HSE06-D3(BJ)//r²SCAN+rVV10 predicts that the reaction NH2* + H* → NH3(g) (recombinative desorption) at two neighbouring top atoms (Ga-NH2 and Ga-H) on otherwise hydrogen-covered GaN (0001) face with a single Mg atom incorporated at the closest equivalent outermost-layer site not directly bonded to the reaction center (0.75 ML H coverage, 1.05 nm² surface cell) (remark: r2SCAN+rVV10 missed its lab check on barriers; its electronic state is in doubt; the surface rearranged as it relaxed) has an activation barrier (largest rise from a minimum to a saddle) of 0.24 eV and a reverse barrier (largest rise from a minimum to a saddle) of 1.95 eV. HSE06 gives Ge on Al's site next to O on N's site in wurtzite AlN (P63mc) (charge -1, spin 1/2, about C1 symmetry, nucleus: O with 3 Al at 1.77 to 1.84 Å, part of the defect, 2.59 Å from the atom with the most spin) (remark: this charge is never the stable one) a principal ¹⁷O hyperfine value (smallest in size) of -3.63 MHz, a principal ¹⁷O hyperfine value (middle in size) of 6.97 MHz, a principal ¹⁷O hyperfine value (largest in size) of 7.72 MHz and a core-polarization part of the isotropic ¹⁷O hyperfine coupling of 2.37 MHz. r2SCAN gives the zinc–zinc complex (Zn_In–Zn_In) in bixbyite indium oxide (#206) (In site (6 × O, 2.13–2.23 Å), q = 0) a Bader charge of In (one atom 4.6 Å from the defect's centre) of 1.94 e, a Bader charge of In (one atom 5.2 Å from the defect's centre) of 1.89 e, a Bader charge of O (one atom 5.8 Å from the defect's centre) of -1.28 e and a Bader charge of O (one atom 6.0 Å from the defect's centre) of -1.28 e. r²SCAN+rVV10 gives anatase TiO2 with 1 Dy for Ti and 1 F for O in 16 formula units (lowest arrangement found, stress-free) (remark: this method missed its lab check; the rutile cell can't hold a distortion that may lower it; these methods wrongly put other TiO2 phases below rutile) an energy relative to the rutile phase of -7.5 meV per formula unit. HSE06 predicts that the yttrium–carbon complex (Y_Zr–C_O) in ordered Hf0.5Zr0.5O2 (#7) (ordered alloy, ground-state structure in each charge state) (remark: not checked against measurements) has a change in formation energy at a hydrostatic volume change of -1.5% (charge +1, Fermi level at the valence band top) of 195 meV, a change in formation energy at a hydrostatic volume change of +1.5% (charge +1, Fermi level at the valence band top) of -201 meV, a change in formation energy at -2% biaxial strain in the (001) plane (charge +1, Fermi level at the valence band top) of 398 meV, a change in formation energy at +2% biaxial strain in the (001) plane (charge +1, Fermi level at the valence band top) of -452 meV, a change in formation energy at -1% strain under uniaxial stress along [100] (charge +1, Fermi level at the valence band top) of 5 meV and a change in formation energy at +1% strain under uniaxial stress along [100] (charge +1, Fermi level at the valence band top) of -6 meV. rev-vdW-DF2 gives the band of the Si-H stretch of SiH bonded to three Si (one mode per cell) beside the reacting site before the step Si2H6(g) → SiH3* + SiH3* (at two bonded surface atoms (bare Si and bare Ge)) on otherwise hydrogen-terminated Si(110) surface (supercell cross-section 1.3 nm²) a harmonic wavenumber of 2063 cm-1. PBE0-D3(BJ)//ωB97X-D3(BJ) gives the gas-phase dissociative ionization e⁻ + Ni(CO)2(NCMe) → Ni(CO)(NCMe) + CO⁺ + 2 e⁻ (NCMe: acetonitrile) (remark: not checked against measurements) a thermochemical threshold energy at 0 K of 15.28 eV. r²SCAN+rVV10 gives a shorted capacitor of tetragonal (P4mm) BaTiO3 (001) on SrO-ended SrRuO3(001) and under TiN(001) (17 cation planes thick, ending in TiO2, cubic perovskite SrRuO3 and rock-salt TiN strained to fit the film, abrupt single-domain model, polarized away from the top interface, reached by spontaneous reversal from the opposite polarity, planes counted from the interface that the polarization points away from) (remark: not checked against measurements; the top electrode is strained by up to 6.1%) a mean cation Bader charge in cation plane 13 of 2.29 e, a mean cation Bader charge in cation plane 14 of 1.56 e, a mean cation Bader charge in cation plane 15 of 2.29 e, a mean cation Bader charge in cation plane 16 of 1.56 e and a mean cation Bader charge in cation plane 17 of 2.27 e. r2SCAN gives Ge on the Cu site at the (101)[010] symmetric tilt grain boundary in θ-CuAl2 (1 solute atom per 0.92 nm²) (remark: not checked against measurements; a lower structure of the clean boundary exists) a segregation energy from a substitutional site in bulk CuAl2 (negative if bound) (most stable site) of -0.08 eV. r2SCAN gives an isolated [100] nanowire with a diameter of 1.15 nm, made of zirconium trialuminide (#139) (D0₂₃ structure, 24 atoms per repeat unit, composition Al18Zr6) (remark: magnetic here, unlike the bulk, perhaps spuriously) a mean change in bond length on relaxing from the ideal cut of -1.3 % and a largest distance between nuclei across the wire of 10.6 Å. r²SCAN molecular dynamics gives one impact of a neutral 50 eV Ar atom on pristine Mo(110) (55° off-normal incidence, aimed along a line 1.28 Å from one top-layer Mo atom and 1.59 Å from another, substrate temperature 0 K, depths relative to the highest substrate atom, negative above it) (remark: one trajectory, not a mean) a depth of the projectile (at 104.7 fs) of -4.26 Å. HSE06 gives substitutional iridium in alpha-germanium (most stable geometry for each charge state) a transition level above the valence band top at a hydrostatic volume change of -1.5% (+1/0) of 0.353 eV, a transition level above the valence band top at a hydrostatic volume change of +1.5% (+1/0) of 0.354 eV, a transition level above the valence band top at -2% biaxial strain in the (001) plane in the most favourable orientation (+1/0) of 0.140 eV, a transition level above the valence band top at +2% biaxial strain in the (001) plane in the most favourable orientation (+1/0) of 0.117 eV, a transition level above the valence band top at -1% strain under uniaxial stress along [110] in the most favourable orientation (+1/0) of 0.262 eV and a transition level above the valence band top at +1% strain under uniaxial stress along [110] in the most favourable orientation (+1/0) of 0.256 eV.